DFT results

formula  symmetry  case  method  remark  result
ordered Hf0.5Zr0.5O2  Pc, No. 7  V(O)-Si(Hf) associate, polar orthorhombic phase, Hf and Zr in alternate (001) planes, charge -1, spin 1/2, on the O site with 2 Hf and 1 Zr at a mean 2.11 Å, about C1 symmetry, nucleus: Hf with 6 O at 2.01 to 2.28 Å, 3.29 Å from the atom with the most spin  DD-PBE0 on HSE06 geometries  -  net spin on the atom (in its Voronoi cell) 0.061 electrons
orthorhombic HfO2  Pca21, No. 29  Ta(Hf)-Al(Hf) associate, charge +1, spin 1/2, about C1 symmetry, nucleus: Hf with 7 O at 2.02 to 2.46 Å, 2.46 Å from the atom with the most spin  HSE  the electron may be partly the host's own  net spin on the atom (in its Voronoi cell) -0.006 electrons; net d spin on the atom (in its PAW sphere) -0.006 electrons
4H-SiC  -  V(C)-S(C) associate, 4H polytype, charge +1, spin 1/2, on the hexagonal site of C and the quasi-cubic site of C, about Cs symmetry, nucleus: Si with 3 C at 1.88 to 1.91 Å, with the most spin, mean of 2 alike  r2SCAN on HSE06 geometries  -  net spin on the atom (in its Voronoi cell) 0.222 electrons
Si  -  Si(i)-Bi(Si) associate, charge 0, spin 1/2, about Cs symmetry, nucleus: Si with 4 Si at 2.32 to 2.37 Å, 5.11 Å from the atom with the most spin, mean of 2 alike  HSE  -  net spin on the atom (in its Voronoi cell) 0.027 electrons; net s spin on the atom (in its PAW sphere) 0.005 electrons; net p spin on the atom (in its PAW sphere) 0.009 electrons
monoclinic ZrO2  P21/c  Nb on Zr's site next to Si on Zr's site, charge -1, spin 1, about C1 symmetry, nucleus: Nb with 7 O at 2.15 to 2.30 Å, part of the defect and with the most spin  DD-PBE0 on HSE06 geometries  -  net spin on the atom (in its Voronoi cell) 1.479 electrons
bixbyite In2O3  Ia-3, No. 206  Ag(In) center, charge +1, spin 1/2, on the In site with 6 O at a mean 2.18 Å, about Ci symmetry, nucleus: Ag with 6 O at 2.04 to 2.24 Å, part of the defect and with the most spin  DD-PBE0 on HSE06 geometries  -  net spin on the atom (in its Voronoi cell) 0.294 electrons
zircon-type ZrSiO4  -  V(Si)-V(O) associate, charge -1, spin 1/2, about C1 symmetry, nucleus: Si with 4 O at 1.62 to 1.63 Å, 3.74 Å from the atom with the most spin  PBEsol on HSE06 geometries  this charge is never the stable one  net spin on the atom (in its Voronoi cell) 0.011 electrons
AlN  -  Zr(Al)-Y(Al) associate, charge 0, spin 1/2, about Cs symmetry, nucleus: Y with 5 N at 2.16 to 2.93 Å, part of the defect, 3.15 Å from the atom with the most spin  PBEsol on HSE06 geometries  -  net spin on the atom (in its Voronoi cell) 0.111 electrons